Crystal	Space group	Case	Functional	Remark	Result	experimental value
RhCu2	I4/mmm	(001) surface, 5.5 Å film	PBE	-	density of electronic states g(E) within roughly 0.2 eV on either side of the Fermi level 1.187 states/eV per atom	-
tetragonal NaMnP	No. 129	-	PBE	-	density of electronic states g(E) within roughly 0.2 eV on either side of the Fermi level 0.552 states/eV per atom; degree of spin polarisation around EF -30.32 %; largest single-site spin moment (m_max) 1.527 Bohr magnetons	ordered moment 3.65 μB (PbFCl type, for Mn, extrapolated to 0 K)
orthorhombic FeCoPd₂	No. 47	(110) slab, 8.7 Å thick film	PBE	-	density of electronic states g(E) within roughly 0.2 eV on either side of the Fermi level 0.940 states/eV per atom; degree of spin polarisation around EF -72.05 %; largest single-site spin moment (m_max) 3.086 Bohr magnetons	-
cubic LuGa₃	No. 221	(111) slab, 9.8 Å thick film	PBE	-	density of electronic states g(E) within roughly 0.2 eV on either side of the Fermi level 0.440 states/eV per atom	-
FeB-type HfSi	-	-	r²SCAN	-	density of electronic states g(E) within roughly 0.2 eV on either side of the Fermi level 0.193 states/eV per atom	-
VZn3	Pm-3m	(111) surface, 4.3 Å film	PBEsol	-	density of electronic states g(E) within roughly 0.2 eV on either side of the Fermi level 1.161 states/eV per atom	-
orthorhombic YbSi	No. 63	(001) slab, 7.7 Å thick film	r²SCAN	-	density of electronic states g(E) within roughly 0.2 eV on either side of the Fermi level 0.542 states/eV per atom	-
hexagonal close-packed Ti	-	(0001) slab, 4.6 Å thick film	LDA	-	density of electronic states g(E) within roughly 0.2 eV on either side of the Fermi level 1.879 states/eV per atom	-
GaAl2N2As	I-4m2	(100) surface, 10.1 Å film	PBEsol	-	density of electronic states g(E) within roughly 0.2 eV on either side of the Fermi level 0.116 states/eV per atom	-
L10 NiPt	P4/mmm	(110) surface, 9.5 Å film	WC	-	density of electronic states g(E) within roughly 0.2 eV on either side of the Fermi level 1.537 states/eV per atom; degree of spin polarisation around EF -54.61 %; largest single-site spin moment (m_max) 0.843 Bohr magnetons	-
α-LiBi	-	(110) slab, 9.4 Å thick film	r2SCAN+D3(BJ)	doubtful	density of electronic states g(E) within roughly 0.2 eV on either side of the Fermi level 0.474 states/eV per atom	-
C54 TiSi₂	-	-	BLYP	-	density of electronic states g(E) within roughly 0.2 eV on either side of the Fermi level 0.369 states/eV per atom	-
orthorhombic PdPt₅Ge₃	No. 38	(010) slab, 11.8 Å thick film	PBEsol	-	density of electronic states g(E) within roughly 0.2 eV on either side of the Fermi level 0.305 states/eV per atom	-
ZrTe2	P-3m1	sheet, 3 layers	WC	-	density of electronic states g(E) within roughly 0.2 eV on either side of the Fermi level 0.331 states/eV per atom	-
hcp Fe	P63/mmc	(0001) surface, 7.7 Å film	rSCAN	doubtful	density of electronic states g(E) within roughly 0.2 eV on either side of the Fermi level 1.595 states/eV per atom	-
Ga3PAsSb	P3m1	-	PBEsol	-	density of electronic states g(E) within roughly 0.2 eV on either side of the Fermi level 0.032 states/eV per atom; shear modulus (VRH average) 38.73 GPa; Young's modulus (Voigt–Reuss–Hill average) 97.04 GPa; C11 121.0 GPa; C12 40.20 GPa; C13 32.17 GPa	-